Simulation summary

Ta solute at the Σ9 (221)[1-10] STGB in bcc Mo (1.12 solute atoms per nm²) was studied in RPBE (remark: the same calculation in r2SCAN missed its lab check), where its segregation energy at the most favorable segregation site, referenced to the lowest-energy bulk Mo site (negative means segregation is favorable) equals -0.34 eV.